We ran r2SCAN on P on N's site in Al7BN8 (Cm) (an ordered alloy, on the 2a site with 1 B + 3 Al neighbours at a mean 1.83 Å) and found that its shortest P–B separation, defect charge 0 is 1.93 Å and its displacement of P from the lattice site in charge state 0 is 0.04 Å.